Computed values

Calculations on an O vacancy with added H near the interface of SiO2 on Si(001) (0.5 Å into the amorphous SiO2 from interface 1) with HSE06 (remark: one site in one model; this method missed its lab check) yield an A_iso(29Si) of the atom with the highest spin population, q = 0 of -540.7 MHz.
Calculations on oxygen vacancy near the interface of silicon (001) with Si2N2O (2-coordinated site (all Si) in amorphous Si2N2O, 0.3 Å away from interface 1) with HSE06 (remark: one site in one model; the carrier is trapped on other atoms nearby; this method missed its lab check) yield an A_iso(29Si) of the atom with the highest spin population, q = +1 of -53.3 MHz.
With HSE06, we obtain for a near-interface Ge vacancy in SiO2/Si0.5Ge0.5(001) (Si0.5Ge0.5 pseudomorphic to Si) (2.0 Å from interface 2 on the Si0.5Ge0.5 side, at a site with 1 Ge and 3 Si nearest neighbours) (remark: one site in one model; the defect moves or rebonds away from this site; this method missed its lab check) an A_iso(29Si) of the atom with the highest spin population, q = -1 of -215.5 MHz.
With HSE06, we obtain for a near-interface Si vacancy in SiO2/Si0.75Ge0.25(110) with the Si0.75Ge0.25 strained to match Si (Si0.75Ge0.25 side of interface 1, depth 8.7 Å, 4 Si first neighbours) (remark: one site in one model; this method missed its lab check) an A_iso(29Si) of the atom with the highest spin population, q = -1 of -399.7 MHz.